DFT results

Compound  Case  Functional  Remark  Core-level Ti 2p3/2 binding energy (from the Fermi level, calibrated to one measured line) [eV]
bare C54-TiSi2(001)  surface Ti atom (bonded to 6 Si, and to N of the adsorbate; 0.1 Å below the adsorbate-free surface's top heavy atom) beside reacted NO (split into N (on Si and Ti) and O (on Si and Ti)), coverage 0.64 per nm²  RPBE ΔSCF on r2SCAN+rVV10 geometries  its lab check passed, but had no case like this; the thin slab distorts; the surface is metastable, as it has a lower form; its calibration, in a metal, may not carry over; other products may be lower  453.91
pristine TiN(100)  surface Ti atom (bonded to 5 N, and to Cl of the adsorbate; level with the adsorbate-free surface's top heavy atom; one of 4 alike) beside intact adsorbed TaCl5, adsorbed at an areal density of 0.86/nm²  PBEsol ΔSCF on r2SCAN+rVV10 geometries  its lab check passed, but had no case like this; its calibration, in a metal, may not carry over  454.92